First-principles data

Crystal	Space group	System	Method	Remark	Result
Mo2PtAg	Pmm2, orthorhombic	-	PBEsol+DMFT	-	largest lasting moment of a d shell in the paramagnet 0.133 μB; largest instantaneous moment of a d shell 1.780 μB; mass enhancement of the quasiparticles 1.113
AuSnBi	F-43m, cubic	-	MACE-MPA-0 (machine-learned potential)	-	bulk modulus 56 GPa
H4SnN2F2	C2/m, monoclinic	-	vdW-DF3-opt2	doubtful: it includes the strain energy of another functional's geometry	formation energy -1.04 eV per atom
HfCu4ZnAl2	P4/mmm, tetragonal	-	DFT (r2SCAN)	-	volume 13.8 Å³ per atom
Pd3Mg	R-3m	-	r2SCAN-L	-	volume 15.5 Å³ per atom
Lu2In2S	R-3m, rhombohedral	-	SevenNet-l3i5 (machine-learned potential)	-	shear modulus (Hill average) 9.97 GPa; Young's modulus (Hill average) 27.98 GPa; elastic constant C11 65.85 GPa; elastic constant C12 20.25 GPa; elastic constant C13 53.71 GPa; elastic constant C33 118.3 GPa
YCrF6	Fm-3m, cubic	in the unit cell of YTiF6	PET-OMat-S (machine-learned potential)	-	lowest optical phonon at the zone centre (negative if imaginary) 64.00 cm⁻¹
In3AlP3Sb	R3m	-	DFT (r2SCAN)	-	lowest optical phonon at the zone centre (negative if imaginary) 35.19 cm⁻¹
Ba2Au2Sn	Immm, orthorhombic	-3% (100) biaxial strain	DFT (r2SCAN)	-	lowest optical phonon at the zone centre (negative if imaginary) 51.85 cm⁻¹
AuInSb	P4/nmm	-	DFT (r2SCAN)	-	density of states within about 0.2 eV of the Fermi level 0.325 states/eV per atom; Drude plasma energy (mean over directions) 6.358 eV; Drude plasma energy (along c) 6.029 eV; resistivity times mean free path, ρλ (mean over directions) 14.18 10⁻¹⁶ Ω m²; resistivity times mean free path, ρλ (in the basal plane) 13.66 10⁻¹⁶ Ω m²; resistivity times mean free path, ρλ (along c) 15.35 10⁻¹⁶ Ω m²
La2NiAs2	I4/mmm, tetragonal	-	DFT (r2SCAN)	without LO-TO splitting	highest zone-center phonon frequency 331 cm⁻¹
Ga2SnGeSe2	Cm	-	rVV10	-	volume 27.6 Å³ per atom